DFT results

| Crystal | System | Method | Remark | Result |
|---|---|---|---|---|
| a-In–Ga–Zn–O with cation ratio In:Ga:Zn = 1:4:1 | O atom (bonded to 1 In and 2 Ga at 1.84 to 2.23 Å), non-defective cell, melt-quench realization 4 | LAK on r2SCAN geometries | such values missed their lab check; a learned potential made the glass | C_Q (e²qQ/h) of ¹⁷O 4.80 MHz |
| a-GaZnO (Ga:Zn = 5:1) | O atom (bonded to 3 Ga; 3.37 Å from the defect) at interstitial H (charge -1; as H on metal; nearest metals Ga at 1.5 Å, Ga at 2.7 Å, Ga at 2.8 Å, Ga at 3.2 Å and Zn at 3.4 Å) | HSE06 on r2SCAN geometries | such values missed their lab check; a learned potential made the glass; usually not the lowest form at this charge | C_Q (e²qQ/h) of ¹⁷O 5.99 MHz |
| a-InZnO (In:Zn = 1:2) | O atom (bonded to 2 In and 2 Zn; 3.68 Å from the defect) at interstitial H (charge -1; as a hydroxyl; nearest metals Zn at 2.5 Å, Zn at 2.6 Å, Zn at 2.6 Å, In at 2.7 Å and In at 2.7 Å) | HSE06 on r2SCAN geometries | such values missed their lab check; a learned potential made the glass; it may ionize in a larger cell; metals trap two of the electrons, and in HSE06 such forms are almost never as stable as charge +1; includes a lasting rearrangement of the glass | C_Q (e²qQ/h) of ¹⁷O -2.10 MHz |
| a-In–Ga–Zn–O with cation ratio In:Ga:Zn = 2:1:3 | O atom (bonded to 1 In and 2 Ga; 3.71 Å from the defect) at an O vacancy holding one H (charge +1; as H on metal; the missing O was bonded to 2 In and 1 Ga; nearest metals In at 2.1 Å, In at 2.3 Å, Ga at 2.7 Å, Zn at 3.0 Å and Ga at 3.2 Å) | HSE06 on r2SCAN geometries | such values missed their lab check; a learned potential made the glass; includes a lasting rearrangement of the glass | C_Q (e²qQ/h) of ¹⁷O 5.07 MHz |
| a-In–Ga–Zn–O with cation ratio In:Ga:Zn = 5:1:3 | O atom (bonded to 4 In at 2.07 to 2.34 Å), non-defective cell, melt-quench realization 5 | r2SCAN with semicore states | such values missed their lab check; a learned potential made the glass | C_Q (e²qQ/h) of ¹⁷O 3.70 MHz |
| a-In–Ga–Zn–O with cation ratio In:Ga:Zn = 5:1:6 | O atom (bonded to 3 In and 1 Zn; 3.21 Å from the defect) at an O vacancy (charge +2; the missing O was bonded to 1 In and 3 Zn; nearest metals Zn at 2.2 Å, In at 2.3 Å, Zn at 2.3 Å, Zn at 2.9 Å and Zn at 3.7 Å) | LAK on r2SCAN geometries | such values missed their lab check; a learned potential made the glass; includes a lasting rearrangement of the glass | C_Q (e²qQ/h) of ¹⁷O -1.20 MHz |
| amorphous In-Ga-Zn oxide (In:Ga:Zn = 3:1:1) | O atom (bonded to 2 In and 1 Zn; 3.82 Å from the defect) at an O vacancy (charge 0; the missing O was bonded to 3 In and 1 Zn; nearest metals In at 2.0 Å, In at 2.1 Å, Zn at 2.5 Å, In at 2.7 Å and Zn at 2.9 Å) | r2SCAN | such values missed their lab check; a learned potential made the glass; it may ionize in a larger cell | C_Q (e²qQ/h) of ¹⁷O 6.02 MHz; EFG tensor asymmetry 0.14 |
| a-In–Ga–Zn–O with cation ratio In:Ga:Zn = 3:2:1 | O atom (bonded to 3 In and 1 Ga; 3.48 Å from the defect) at an O vacancy (charge +2; the missing O was bonded to 3 In; nearest metals In at 2.0 Å, In at 2.3 Å, In at 2.4 Å, Ga at 3.1 Å and Ga at 3.4 Å) | LAK on r2SCAN geometries | such values missed their lab check; a learned potential made the glass | C_Q (e²qQ/h) of ¹⁷O -2.32 MHz |